Simulation summary

crystal	space group	functional	result
Hf3B2N	P-3m1, #164	HSE06	calculated band gap 0.0 eV
Sc3InGa2Al4As10	C2	PBEsol	hole mass (harmonic mean over directions) 0.551 m_e